* Mn2Ir3Zn [P4/mmm], cell parameters taken from W2Ir3Zn: DFT (LDA) electronic DOS in a window of about ±0.2 eV centered on the Fermi energy 1.091 states/eV per atom, spin polarization near the Fermi level 12.30 %, largest single-site spin moment (m_max) 0.989 μ_B
* CoRu2Sb [Fm-3m], under biaxial strain of +3% in the (111) plane, other dimensions fixed: hybrid DFT (HSE06) magnetization M 0.57 Bohr magnetons per atom
* ordered Rb0.5K0.5PbBi [P3m1]: MGGAC CBM effective mass 0.39 m_e
* Ti8Co7Ir [I4/mmm], at 12 GPa: MACE-MPA-0 (machine-learned potential) volume 12.7 Å³ per atom